Calculated properties

RuPtSb₆ (C2/m) was studied in r2SCAN+rVV10, where its formation enthalpy equals -0.3 eV per atom. Within r²SCAN, Li₁₀Au₃Ge₃Te₂ (R3m) is found to have a calculated density of 5.97 g/cc, a decomposition energy (negative if stable) of 58 meV per atom, an E_coh per atom of 3.02 eV per atom and a total density of states (TDOS) at E_F of 0.21 per eV per atom. LaCuSbO (P4/nmm) was studied in r2SCAN+rVV10, where its volume per atom equals 20 Å³ per atom. Within GGA-PBEsol, RbNiO2 (Cmcm) is found to have a calculated density of 3.83 g/cc and a decomposition energy (negative if stable) of 4 meV per atom. CuPt₂RhO₆ (C2/m) was studied in r2SCAN+U, where its calculated density equals 7.65 g/cc and its decomposition energy (negative if stable) equals 131 meV per atom. Bi₂Ge₃Se₆ (P2₁) was studied in r2SCAN+D4, where its net spin moment equals 0.0 Bohr magnetons per atom. BaY4Si3O13 (P63) was studied in r2SCAN, averaged at 300 K, over all directions, where its avg. m_h* equals 6.35 m0. Th2S3-type Ti2O3 (Pnma) was studied in r2SCAN+U, where its net spin moment equals 0.0 Bohr magnetons per atom. wurtzite gallium monoarsenide (P6₃mc) was studied in r2SCAN+rVV10, where its bulk elastic modulus equals 75 GPa. In experiments on GaAs (zincblende, F-43m), the bulk modulus is 74.8 GPa. Within r²SCAN, AcHO (R3̄m) is found to have a formation enthalpy of -2.4 eV per atom. Within Boltzmann transport with scattering in proportion to the density of states (r2SCAN's bands fitted to HSE06's, without spin-orbit coupling), LuBi (P-6m2) (temperature: 600, bands: hse06) is found to have an undoped Seebeck coefficient at 600 K (scattering rate proportional to the DOS) of 66 μV/K. ZnGa₂O₄ (zinc gallium oxide) (R3̄) was studied in r²SCAN, where its formation enthalpy equals -2.0 eV per atom. Ta₂IrN (P6̄m2) was studied in a learned potential, on a structure that the potential relaxed and DFT didn't, where its equilibrium volume V_0 from ML force field relaxation only (no DFT relaxation) equals 13.32 Å³ per atom, its formation energy from a machine-learning potential on its own relaxed structure without DFT relaxation equals -0.770 eV per atom and its MLP-predicted formation energy with respect to competing phases for a structure relaxed by the MLP only, without DFT equals 184 meV per atom. Within rev-vdW-DF2, 3R-calcium disilicide (R3̄m) is found to have a net spin moment of 0.0 Bohr magnetons per atom. Within r2SCAN+rVV10, Ta₂NiSe₆ (P3̄m1) (remark: the magnetic order is undecided) is found to have a net spin moment of 0.1 Bohr magnetons per atom. Within r²SCAN, beta-Ti3Au (Pm-3n) is found to have a highest magnetic moment on any atom of 0.28 μ_B, a μ_0M of 0.00 T, a modulus of the electron spin polarization P(E_F) of 0.00 % and an energy gain of the FM state over the most stable alternative spin configuration of -4 meV per magnetic atom.